First-principles data

HfTiGe4 in Amm2, +2.4% biaxial strain in the (001) plane, other dimensions held by PET-OMat-S (machine-learned potential) => energy relative to the unstrained cell 15.38 meV/atom, mean in-plane stress, positive in tension 5.647 GPa
α-trigermanium tetranitride, ε_biax = +3.6% in the (11-20) plane by DFT-PBEsol => energy relative to the unstrained cell 32.22 meV/atom, mean in-plane stress, positive in tension 11.19 GPa
orthorhombic SiS2 in Ibam, +3% uniaxial strain along [100] by PBEsol+D3(BJ) (remark: doubtful: it relaxed to a cell whose proportions differ from the given one's by over 8%) => energy relative to the unstrained cell 0.361 meV/atom, uniaxial stress, positive in tension 0.240 GPa
hexagonal YNbN2 in P6_3/mmc, #194, ε_biax = +3% in the (0001) plane by PET-OMAD-S (machine-learned potential) => energy relative to the unstrained cell 31.39 meV/atom, mean in-plane stress, positive in tension 13.43 GPa
tetragonal Ba2SrRuO6 in I4/m, #87, ε_biax = -1% in the (001) plane by PET-OMat-S (machine-learned potential) (remark: not the ground state) => energy relative to the unstrained cell 1.797 meV/atom, mean in-plane stress, positive in tension -1.838 GPa
wurtzite zinc monoxide in P6_3mc, #186, +1% uniaxial strain parallel to [1-100] by rigid-ion Morse (force field) => energy relative to the unstrained cell 0.382 meV/atom, uniaxial stress, positive in tension 1.060 GPa
rhombohedral Cd2Hg2ZnSe5 in R3m, #160, +2.4% (10-10) biaxial strain, out-of-plane dimension fixed by DFT (r2SCAN) => energy relative to the unstrained cell 11.41 meV/atom, mean in-plane stress, positive in tension 2.593 GPa
cadmoselite (cadmium(II) selenide), -1% uniaxial strain parallel to [1-100] by BEEF-vdW => energy relative to the unstrained cell 0.429 meV/atom, uniaxial stress, positive in tension -0.370 GPa